First-principles data

Task: estimate the r2SCAN result for Hf2PdH2 in I4/mmm.
Answer: lattice constant a 3.219 Å and lattice constant c 12.053 Å

Task: estimate the ωB97X-D3(BJ) result for the product complex of the gas-phase silylation Hf(N(CH3)2)4 + SiH4 → Hf(N(CH3)2)3(SiH3) + HN(CH3)2 (calculated as a singlet).
Answer: entropy at 298 K and 1 bar relative to the separated reactants -148.4 J/(mol K) and total Hirshfeld charge on the first reactant's atoms 0.16 e

Q: What does rev-vdW-DF2 give for a 5-layer stack of MoS2 in AbA CaC BcB AbA BaB stacking (bottom-up stacking notation, uppercase anions) (remark: not checked against measurements)?
A: The spacing between the facing atomic planes of layers 1 and 2 (from the bottom) is 3.018 Å, the spacing between the facing atomic planes of layers 2 and 3 (from the bottom) is 3.016 Å, the spacing between the facing atomic planes of layers 3 and 4 (from the bottom) is 3.017 Å and the spacing between the facing atomic planes of layers 4 and 5 (from the bottom) is 3.042 Å.

Task: estimate the r²SCAN with HSE06 band edges result for Zr-site Au in ordered Hf0.5Zr0.5O2 in Cmmm (remark: such peaks were too low in GaN).
Answer: emission peak if radiative (hole capture at charge -2) 1.75 eV

Task: estimate the transition-state theory on r²SCAN+rVV10 result for the reaction O-[C3H9Si]* + Hf(MeCp)2Me2 → O-Hf(MeCp)2Me* + [C3H9Si]Me (Hf(MeCp)2Me2 = dimethylbis(methylcyclopentadienyl)hafnium) at a full inhibitor layer of (dimethylamino)trimethylsilane (bound by SiMe3(NMe2) + H* → SiC3H9* + C2H7N; 2.8 per nm²) on amorphous SiO2 with 4.1 OH/nm² (1.45 nm² supercell, gas pressure 10 Pa) (remark: not checked against measurements; a higher saddle may lie on the way; one patch of a glass that a learned potential made; the slab has a lower form; with estimated vibrations).
Answer: log10 of the net rate per site in s⁻¹, ignoring competing reactions (150 °C) -33.2, log10 of the net rate per site in s⁻¹, ignoring competing reactions (250 °C) -27.3 and log10 of the net rate per site in s⁻¹, ignoring competing reactions (350 °C) -23.3

Q: What does r²SCAN-D4/SMD//B3LYP-D4 give for the aqueous reaction CH3C(O)OOH + H16GeSi9 (SMILES [SiH2]1[SiH]2[SiH2][SiH]3[SiH2][SiH]1[SiH2][GeH]([SiH2]2)[SiH2]3) → CH3COOH + H16GeOSi9 (SMILES [O]1[SiH2][SiH]2[SiH2][SiH]3[SiH2][SiH]([SiH2]2)[SiH2][GeH]1[SiH2]3) (in pure water, 1 M undissociated molecules, continuum solvation only) (remark: checked against only a few measurements)?
A: The Gibbs energy of reaction at 25 °C is -380.3 kJ/mol.

Task: estimate the LDA on PBEsol geometries result for oxygen atoms randomly occupying nitrogen lattice sites in TaN in Fm-3m (c = 2.9/100 per lattice site, or 6% relative to N sites only) (remark: the perfect host distorts too).
Answer: density of states at the Fermi level 0.34 states/(eV atom)

Task: estimate the a collision-limit estimate on CCSD(T)//PBE0-D3(BJ) result for the gas-phase reaction NbBr2 → NbBr + Br (remark: not checked against measurements).
Answer: log10 of an upper bound on the high-pressure rate constant in s⁻¹ (200 °C) -32.2, log10 of an upper bound on the high-pressure rate constant in s⁻¹ (300 °C) -23.8 and log10 of an upper bound on the high-pressure rate constant in s⁻¹ (400 °C) -17.9

Task: estimate the r²SCAN+rVV10//rev-vdW-DF2 result for N2* on Al/Ni-terminated NiAl(110) (remark: the same calculation in rev-vdW-DF2 missed its lab check on binding energies).
Answer: harmonic free energy of adsorption at 10 Pa (200 °C) 0.85 eV, harmonic free energy of adsorption at 10 Pa (300 °C) 1.07 eV and harmonic free energy of adsorption at 10 Pa (400 °C) 1.28 eV

Task: estimate the HSE06 on r²SCAN geometries result for an O atom (bonded to 2 In and 1 Zn; 3.94 Å from the defect) at an O vacancy (charge +2; the missing O was bonded to 4 In; nearest metals In at 2.1 Å, In at 2.2 Å, In at 2.4 Å, In at 2.8 Å and Zn at 3.0 Å) in amorphous indium zinc oxide with an atomic In:Zn ratio of 1:2 (remark: such values missed their lab check; a learned potential made the glass; includes a lasting rearrangement of the glass).
Answer: quadrupole coupling C_Q of ¹⁷O 4.95 MHz

Task: estimate the r²SCAN with a full core hole result for an O atom (neighbours In at 2.10 Å (which has 5 O), In at 2.17 Å (5 O), In at 2.27 Å (5 O), In at 2.39 Å (6 O); 2.72 Å from the defect) at an O vacancy (charge 0; the missing O was bonded to 4 In; nearest metals In at 2.0 Å, In at 2.0 Å, In at 2.4 Å, In at 2.7 Å and In at 4.0 Å) in amorphous In2O3 (spectral broadening 1 eV, measured ZnO peak used as the energy calibration standard) (remark: not checked against measurements; a learned potential made the glass; it may ionize in a larger cell).
Answer: peak cross-section of the O K-edge absorption (1st of 3 peaks) 1.18 Mb, peak cross-section of the O K-edge absorption (2nd of 3 peaks) 0.65 Mb and peak cross-section of the O K-edge absorption (3rd of 3 peaks) 0.36 Mb

Task: estimate the scalar-relativistic MP2 result for an isolated pair of neutral Be and O atoms (lowest electronic state found, relative to the separate atoms) (remark: not checked against measurements).
Answer: interaction energy (0.9 Å apart) 6.465 eV, interaction energy (1 Å apart) 0.217 eV, interaction energy (1.1 Å apart) -3.102 eV and interaction energy (1.2 Å apart) -4.678 eV

Task: estimate the PBEsol result for Li at a substitutional site in Au in Fm-3m (remark: this method missed its lab check).
Answer: isotropic principal value of the elastic dipole (positive if it expands the crystal) -4.0 eV

Q: What does LDA give for Ge-doped antipolar orthorhombic Pbca Hf0.5Zr0.5O2 with 9.38% of the cation sites occupied by Ge (fully relaxed, single Zr15Hf14Ge3O64 SQS) (remark: not checked against measurements)?
A: The shortest edge of the pseudocubic cell is 4.947 Å, the middle edge of the pseudocubic cell is 5.006 Å and the longest edge of the pseudocubic cell is 5.163 Å.

Q: What does r2SCAN give for Y on Hf's site next to interstitial H in HfSiO4 in I41/amd (charge 0, C1 symmetry, atom: the defect's H, with 1 O and 1 Y as neighbours)?
A: The single-atom (Einstein) wavenumber (stiffest axis, with all other atoms held) is 3175 cm-1, the single-atom (Einstein) wavenumber (middle axis, with all other atoms held) is 1143 cm-1 and the single-atom (Einstein) wavenumber (softest axis, with all other atoms held) is 782 cm-1.

Task: estimate the HISS result for Ga-site Li in monoclinic Ga2O3 (Ga site with O coordination number 4 and average bond distance 1.84 Å, supercell moment 3 μB for charge +1, 2 μB for charge 0, metastable atomic arrangement for charge 0) (remark: the spin is unsure; such values missed their lab check).
Answer: emission width at 0 K (electron capture at charge +1) 0.57 eV